- Zr2ZnN (space group R-3m), (11-20) surface, 9.8 Å film: r²SCAN+SOC near-Fermi-level density of states (DOS, window half-width ≈ 0.2 eV) 0.511 states/eV per atom
- tetragonal BaRhB (barium rhodium boride) (space group P4/nmm): DFT (PBEsol) near-Fermi-level density of states (DOS, window half-width ≈ 0.2 eV) 0.642 states/eV per atom, GH 19.71 GPa, E_VRH 50.62 GPa, elastic constant C11 136.2 GPa, elastic constant C12 44.99 GPa, elastic constant C13 7.86 GPa
- Pd3Te2 (space group Cmcm), (110) surface, 11.1 Å film: OFR2 (remark: doubtful) near-Fermi-level density of states (DOS, window half-width ≈ 0.2 eV) 0.514 states/eV per atom
- tetragonal Ta2Mn intermetallic (space group I4/mmm), (001) facet, 4.8 Å thick layer: r²SCAN+rVV10 near-Fermi-level density of states (DOS, window half-width ≈ 0.2 eV) 1.021 states/eV per atom, spin polarization near the Fermi level 18.81 %, maximum spin magnetic moment on a single atom 0.858 μB
- MgMnGe (space group P4/nmm), (100) surface, 9.6 Å film: DFT-LDA near-Fermi-level density of states (DOS, window half-width ≈ 0.2 eV) 0.721 states/eV per atom, spin polarization near the Fermi level -7.88 %, maximum spin magnetic moment on a single atom 2.471 μB
- TiCo2Se3 (space group P21/m), sheet, 1 layer: r²SCAN+rVV10 (remark: doubtful) near-Fermi-level density of states (DOS, window half-width ≈ 0.2 eV) 0.339 states/eV per atom
- hexagonal RuPt intermetallic (space group P-6m2): DFT-LDA near-Fermi-level density of states (DOS, window half-width ≈ 0.2 eV) 1.392 states/eV per atom, mean Fermi speed 3.569 10⁵ m/s
- HfGaAl (space group P4/nmm), (001) surface, 20.9 Å film: DFT (PBEsol) near-Fermi-level density of states (DOS, window half-width ≈ 0.2 eV) 0.468 states/eV per atom